Computed values

| Formula | Space group | Method | Remark | Result |
|---|---|---|---|---|
| HgMoO4 | P2/c | TPSS | - | harmonic mean of the directional hole effective masses 1.016 m0; median optical excitation energy 4.502 eV |
| FeMnPt₃Ni | P4mm | r2SCAN-L | not the ground state | total magnetic moment per atom 1.4 Bohr magnetons per atom |